formula & symmetry & method & hole effective mass (harmonic mean over directions) [m_e] \\
\hline
orthorhombic Zn₂MgSe₃ & Imm2 & AM05 & 0.314 \\